## monoclinic Al₂GaN₈Nb₃ [Pm]
LDA results
remark: doubtful: it includes the strain energy of another functional's geometry
mixing enthalpy with respect to Pm Ga₃Nb₃N₈ and Pm Al₃Nb₃N₈: 0.233 meV atom⁻¹